Relaxed structures from a DFT study of the gas-phase protolysis MoO(OH)Cl3 + H2O → MoO(OH)2Cl2 + HCl

They can include metastable forms and fragments. Learned potentials proposed many of the starting structures.

The reactants' complex (3 Cl, 3 H, 1 Mo and 3 O atoms, singlet), relaxed in ωB97X-D3(BJ):
10
pbc="F F F"
Mo 0.343 -0.83 -0.305
Cl 2.274 0.233 0.409
Cl 0.645 0.353 -2.273
Cl -1.877 -0.977 -0.954
O -0.15 -1.116 1.448
H -0.529 -0.381 1.953
O 0.909 -2.302 -0.723
O -0.537 1.384 0.406
H 0.171 2.026 0.251
H -1.248 1.611 -0.212
